Calculated properties

HSE06 hybrid DFT run on YInTe3 (No. 40) finished: calculated direct band gap = 1.58 eV
r2SCAN meta-GGA run on Ag2HgGeTe4 (I-4) finished: compression modulus = 43 GPa
r2SCAN meta-GGA run on Ti2W2C3(31-1) (No. 12) finished: vacuum work function = 3.92 eV
r2SCAN meta-GGA run on Al2GeTe(112) (No. 115) finished: ionization potential (IP) = 5.10 eV